Calculations on Cu₂Ge₃O₈ (C2/m, #12) with r²SCAN yield a crystal density of 5.87 g cm⁻³, an energy relative to competing phases of 81 meV atom⁻¹ and a cohesive energy E_c of 4.66 eV/atom.

Calculations on the (102) surface of CoNiPt2 (P4/mmm) with RPBE yield a ΔE_C (RPBE) of 2.332 eV, an E_ads of CH₃ (RPBE) of 0.77 eV and an E_ads(C) − E_ads(CH₃) (RPBE) of 1.56 eV.

With r2SCAN+rVV10, we obtain for the (10-2) surface plane of BaBiSb (barium bismuth antimonide) (P2₁/m, #11) a vacuum work function of 3.29 eV.

Calculations on Mo3I8 (P-3m1) with r2SCAN+rVV10 (remark: the magnetic order is undecided) yield a maximum atomic magnetic moment μ_max of 2.11 μ_B, a magnetisation μ_0M of 0.00 T, a magnitude of the spin polarization at the Fermi level of 0.00 % and an energy of the lowest non-ferromagnetic order relative to the ferromagnetic state of -2 meV per magnetic atom.

Calculations on BaMg5Tl2 (Immm) with r²SCAN yield a crystal density of 5.02 g cm⁻³, an energy relative to competing phases of 8 meV atom⁻¹, a cohesive energy E_c of 2.06 eV/atom and an electronic DOS g(E_F) of 0.36 per eV per atom.

Calculations on La₂Sn₂O₇ (lanthanum tin oxide) (P-1, #2) with r²SCAN yield a G of 40 GPa and a Young's modulus of 107 GPa.

Calculations on Zr3Ti5N8 (R-3m) with r²SCAN yield a volume per atom of 10.5 Å³/atom.

Calculations on Zn₁₆MnHf₁₅O₄₈ (zinc manganese hafnium oxide) (R3, #146) with r²SCAN (remark: the magnetic order is undecided) yield a maximum atomic magnetic moment μ_max of 2.55 μ_B, a magnetisation μ_0M of 0.04 T and an energy of the lowest non-ferromagnetic order relative to the ferromagnetic state of 0.0 meV per magnetic atom.